Simulation summary

- amorphous InGaZnO4, Zn atom (bonded to 5 O; 3.31 Å from the defect) at an O vacancy holding one H (charge +1; as H on metal; the missing O was bonded to 2 Ga and 1 Zn; nearest metals Ga at 1.9 Å, Zn at 2.4 Å, Ga at 2.9 Å, Ga at 3.0 Å and In at 3.5 Å): HSE06 on r2SCAN geometries (remark: such values missed their lab check; a learned potential made the glass; the sign means little, as η is near 1) QCC C_Q for Zn-67 -10.1 MHz
- amorphous indium gallium zinc oxide with an atomic ratio of In:Ga:Zn = 3:1:2, Zn atom (bonded to 4 O at 1.94 to 2.06 Å), defect-free, quenched sample 3: r²SCAN (remark: such values missed their lab check; a learned potential made the glass) QCC C_Q for Zn-67 32.9 MHz, quadrupolar asymmetry parameter ηQ 0.54
- amorphous indium gallium zinc oxide with an atomic ratio of In:Ga:Zn = 1:3:2, Zn atom (neighbours O at 1.91, 1.98 and 2.05 Å; H at 1.65 Å; nearest metal Ga at 3.03 Å; 1.65 Å from the defect) at interstitial H (charge -1; as H on metal; nearest metals Zn at 1.7 Å, Zn at 1.7 Å, Zn at 2.4 Å, Zn at 3.1 Å and In at 3.1 Å): HSE06 on r2SCAN geometries (remark: such values missed their lab check; a learned potential made the glass; usually not the lowest form at this charge; the sign means little, as η is near 1) QCC C_Q for Zn-67 -20.9 MHz, quadrupolar asymmetry parameter ηQ 0.96
- amorphous In-Zn oxide (In:Zn = 1:5), Zn atom (bonded to 4 O; 2.69 Å from the defect) (the higher in coupling of 2 such) at interstitial H (charge -1; as H on metal; nearest metals Zn at 1.6 Å, Zn at 1.7 Å, Zn at 2.7 Å, Zn at 2.7 Å and Zn at 2.8 Å): r²SCAN (remark: such values missed their lab check; a learned potential made the glass; usually not the lowest form at this charge) QCC C_Q for Zn-67 -14.5 MHz, quadrupolar asymmetry parameter ηQ 0.84
- amorphous Ga-Zn-O with Ga:Zn = 1:1, Zn atom (bonded to 4 O; 3.34 Å from the defect) at interstitial H (charge -1; as H on metal; nearest metals Ga at 1.6 Å, Zn at 2.4 Å, Ga at 3.0 Å, Ga at 3.2 Å and Zn at 3.3 Å): LAK on r2SCAN geometries (remark: such values missed their lab check; a learned potential made the glass; usually not the lowest form at this charge) QCC C_Q for Zn-67 22.4 MHz
- amorphous In-Ga-Zn oxide (In:Ga:Zn = 10:1:1), Zn atom (bonded to 4 O; 3.66 Å from the defect) at interstitial H (charge +1; as a hydroxyl; nearest metals Zn at 2.2 Å, In at 2.5 Å, In at 2.6 Å, In at 2.7 Å and In at 2.9 Å): r²SCAN (remark: such values missed their lab check; a learned potential made the glass) QCC C_Q for Zn-67 -21.5 MHz, quadrupolar asymmetry parameter ηQ 0.58
- amorphous In-Ga-Zn oxide (In:Ga:Zn = 2:1:1), Zn atom (bonded to 4 O at 1.91 to 2.08 Å), defect-free, quenched sample 1: HSE06 on r2SCAN geometries (remark: such values missed their lab check; a learned potential made the glass; the sign means little, as η is near 1) QCC C_Q for Zn-67 -22.5 MHz
- amorphous In-Ga-Zn oxide (In:Ga:Zn = 1:1:2), Zn atom (neighbours O at 1.97, 1.98 and 2.17 Å; H at 1.53 Å; nearest metal Zn at 2.83 Å; 1.53 Å from the defect) at interstitial H (charge -1; as H on metal; nearest metals Zn at 1.5 Å, In at 2.0 Å, In at 3.3 Å, Zn at 3.6 Å and In at 3.7 Å): HSE06 on r2SCAN geometries (remark: such values missed their lab check; a learned potential made the glass; usually not the lowest form at this charge; includes a lasting rearrangement of the glass) QCC C_Q for Zn-67 -36.7 MHz, quadrupolar asymmetry parameter ηQ 0.78
- amorphous Ga-Zn-O with Ga:Zn = 1:5, Zn atom (bonded to 4 O; 2.54 Å from the defect) at interstitial H (charge -1; as a hydroxyl; nearest metals Zn at 2.2 Å, Ga at 2.3 Å, Zn at 2.5 Å, Zn at 2.6 Å and Zn at 2.7 Å): HSE06 on r2SCAN geometries (remark: such values missed their lab check; a learned potential made the glass; metals trap two of the electrons, and in HSE06 such forms are almost never as stable as charge +1; includes a lasting rearrangement of the glass) QCC C_Q for Zn-67 -30.9 MHz
- amorphous indium gallium zinc oxide with an atomic ratio of In:Ga:Zn = 1:3:6, Zn atom (bonded to 4 O; 3.00 Å from the defect) at interstitial H (charge -1; as a hydroxyl; nearest metals Zn at 2.5 Å, Zn at 2.5 Å, Zn at 2.6 Å, Zn at 2.8 Å and Zn at 3.0 Å): LAK on r2SCAN geometries (remark: such values missed their lab check; a learned potential made the glass; it may ionize in a larger cell; metals trap two of the electrons, and in HSE06 such forms are almost never as stable as charge +1) QCC C_Q for Zn-67 -16.9 MHz
- amorphous indium gallium zinc oxide with an atomic ratio of In:Ga:Zn = 2:1:3, Zn atom (bonded to 4 O at 1.91 to 2.00 Å), defect-free, quenched sample 1: LAK on r2SCAN geometries (remark: such values missed their lab check; a learned potential made the glass) QCC C_Q for Zn-67 -10.2 MHz
- amorphous In-Zn oxide (In:Zn = 1:3), Zn atom (bonded to 4 O; 3.91 Å from the defect) at interstitial H (charge +1; as a hydroxyl; nearest metals Zn at 2.4 Å, Zn at 2.5 Å, Zn at 2.6 Å, In at 2.7 Å and Zn at 2.8 Å): HSE06 on r2SCAN geometries (remark: such values missed their lab check; a learned potential made the glass; includes a lasting rearrangement of the glass) QCC C_Q for Zn-67 29.2 MHz
- amorphous In-Zn-O with In:Zn = 1:1, Zn atom (bonded to 4 O at 1.93 to 2.07 Å), defect-free, quenched sample 1: r²SCAN (remark: such values missed their lab check; a learned potential made the glass) QCC C_Q for Zn-67 38.3 MHz, quadrupolar asymmetry parameter ηQ 0.23
- amorphous indium gallium zinc oxide with an atomic ratio of In:Ga:Zn = 1:1:4, Zn atom (bonded to 4 O; 2.43 Å from the defect) at an O vacancy holding one H (charge -1; as H on metal; the missing O was bonded to 1 In, 1 Ga and 2 Zn; nearest metals Zn at 1.6 Å, In at 1.6 Å, Zn at 2.1 Å, Zn at 2.4 Å and Ga at 2.9 Å): HSE06 on r2SCAN geometries (remark: such values missed their lab check; a learned potential made the glass; it may ionize in a larger cell; metals trap two of the electrons, and in HSE06 such forms are almost never as stable as charge +1) QCC C_Q for Zn-67 32.1 MHz
- amorphous indium gallium zinc oxide with an atomic ratio of In:Ga:Zn = 4:2:3, Zn atom (bonded to 4 O; 3.03 Å from the defect) at interstitial H (charge -1; as H on metal; nearest metals In at 2.0 Å, In at 2.0 Å, In at 2.3 Å, Zn at 3.0 Å and Zn at 3.0 Å): r²SCAN (remark: such values missed their lab check; a learned potential made the glass; usually not the lowest form at this charge; includes a lasting rearrangement of the glass) QCC C_Q for Zn-67 26.9 MHz, quadrupolar asymmetry parameter ηQ 0.89
- amorphous In-Ga-Zn oxide (In:Ga:Zn = 5:1:6), Zn atom (bonded to 4 O; 3.80 Å from the defect) at interstitial H (charge -1; as H on metal; nearest metals Zn at 1.6 Å, In at 2.0 Å, Zn at 3.0 Å, Ga at 3.1 Å and Zn at 3.2 Å): r²SCAN (remark: such values missed their lab check; a learned potential made the glass; usually not the lowest form at this charge) QCC C_Q for Zn-67 -12.5 MHz, quadrupolar asymmetry parameter ηQ 0.56
- amorphous In-Ga-Zn oxide (In:Ga:Zn = 2:3:1), Zn atom (bonded to 5 O; to 4 O without the defect; 3.62 Å from the defect) at an O vacancy holding one H (charge +1; as H on metal; the missing O was bonded to 1 In and 2 Ga; nearest metals Ga at 1.8 Å, In at 2.2 Å, Ga at 2.9 Å, Ga at 3.4 Å and Ga at 3.6 Å): HSE06 on r2SCAN geometries (remark: such values missed their lab check; a learned potential made the glass; includes a lasting rearrangement of the glass) QCC C_Q for Zn-67 -13.8 MHz